DFT results

Within RPBE on rev-vdW-DF2 geometries, one Y atom on free-standing monolayer 1H-TaS2 with two S vacancies, one in each face and as close as they can be (remark: the same calculation in r2SCAN+rVV10 missed its lab check; a lower state that displaces an atom of the sheet isn't counted) is found to have a binding energy (at its deepest site, against the free atom, positive if bound) of 5.66 eV and an energy relative to an adatom on the pristine sheet (at its deepest site) of 0.21 eV.

one Ti atom on free-standing monolayer 1H-MoSe2 with a vacancy of one Mo and all its six Se neighbours was studied in HSE06+rVV10 on r2SCAN+rVV10 geometries (remark: the same calculation in r2SCAN+rVV10 missed its lab check; the empty opening is metastable), where its binding energy (at its deepest site, against the free atom, positive if bound) equals 6.68 eV and its energy relative to an adatom on the pristine sheet (at its deepest site) equals -4.82 eV.

single Au atom on freestanding 1T-HfSe₂ monolayer with one Se vacancy in the top Se layer was studied in rev-vdW-DF2 on r2SCAN+rVV10 geometries (remark: the same calculation in r2SCAN+rVV10 missed its lab check), where its binding energy (at its deepest site, against the free atom, positive if bound) equals 4.31 eV, its energy relative to the free atom (at the transition state for passing through) equals -0.87 eV, its energy relative to an adatom on the pristine sheet (at its deepest site) equals -2.87 eV and its energy relative to an adatom on the pristine sheet (at the transition state for passing through) equals 0.58 eV.

one Pd atom on a free-standing graphene monolayer with a divacancy and 4 substitutional O at its rim was studied in rev-vdW-DF2 on r2SCAN+rVV10 geometries (remark: the same calculation in r2SCAN+rVV10 missed its lab check), where its binding energy (at its deepest site, against the free atom, positive if bound) equals 1.55 eV, its energy relative to the free atom (at the transition state for passing through) equals 0.66 eV, its energy relative to an adatom on the pristine sheet (at its deepest site) equals -0.24 eV and its energy relative to an adatom on the pristine sheet (at the transition state for passing through) equals 1.96 eV.

Within RPBE on r2SCAN+rVV10 geometries, Sn adatom on a free-standing GaS monolayer containing a single top-layer S vacancy (remark: the same calculation in r2SCAN+rVV10 missed its lab check) is found to have a binding energy (at its deepest site, against the free atom, positive if bound) of 1.62 eV, an energy relative to the free atom (at the transition state for passing through) of 0.90 eV, an energy relative to an adatom on the pristine sheet (at its deepest site) of -1.25 eV and an energy relative to an adatom on the pristine sheet (at the transition state for passing through) of 1.26 eV.

The Mg-H pair (Mg on Cu's site and interstitial H) in copper (Fm-3m) (cell with 108 lattice sites, defect–defect distance 2.02 Å, 4 bridging host atoms, H 5-fold coordinated to Cu) was studied in r2SCAN (remark: not checked against measurements), where its binding energy (positive if they attract) equals 0.001 eV.

one Cr atom on free-standing nanoporous graphene with a pore made by removing one carbon hexagon, its 6 rim atoms replaced by O was studied in r2SCAN+rVV10 (remark: this method missed its lab check), where its binding energy (at its deepest site, against the free atom, positive if bound) equals 1.44 eV, its energy relative to bulk Cr (at its deepest site) equals 2.31 eV and its energy relative to an adatom on the pristine sheet (at its deepest site) equals -1.02 eV.

Within rev-vdW-DF2 on r2SCAN+rVV10 geometries, one titanium atom on a suspended hexagonal BN single layer with a four-atom nanopore centred on a missing N site, its three neighbours also missing (remark: the same calculation in r2SCAN+rVV10 missed its lab check) is found to have a binding energy (at its deepest site, against the free atom, positive if bound) of 10.93 eV and an energy relative to an adatom on the pristine sheet (at its deepest site) of -10.02 eV.